First-principles data

[r2SCAN+U] CoFe2TcO6 (space group No. 146): energy by which FM order is favored over the best competing order = -205 meV per magnetic atom
[r2SCAN+U] Mn2Fe3Ti3O12 (space group P1): energy by which FM order is favored over the best competing order = -82 meV per magnetic atom
[r2SCAN+U] BaSrNiPoO6 (space group I-4): energy by which FM order is favored over the best competing order = -58 meV per magnetic atom
[r²SCAN] Mn2SnSe3S (space group No. 38): energy by which FM order is favored over the best competing order = -77 meV per magnetic atom
[r2SCAN+U] FeOF (iron oxyfluoride) (space group No. 157): energy by which FM order is favored over the best competing order = -232 meV per magnetic atom
[r²SCAN] La2Cr2As2O3 (space group No. 139): energy by which FM order is favored over the best competing order = -222 meV per magnetic atom
[r²SCAN] KFeCuAs2 (space group No. 119): energy by which FM order is favored over the best competing order = -218 meV per magnetic atom
[r2SCAN+U+rVV10] CuVBr4 (space group P-1): energy by which FM order is favored over the best competing order = 9 meV per magnetic atom
[r2SCAN+rVV10] YCrI (space group P-3m1): energy by which FM order is favored over the best competing order = -613 meV per magnetic atom
[r²SCAN] BaCoMnOS2 (space group No. 11): energy by which FM order is favored over the best competing order = -197 meV per magnetic atom
[r2SCAN+rVV10] CoRuP (space group No. 62): energy by which FM order is favored over the best competing order = 50 meV per magnetic atom
[r²SCAN] SrCrHO2 (space group No. 40): energy by which FM order is favored over the best competing order = -231.9 meV per magnetic atom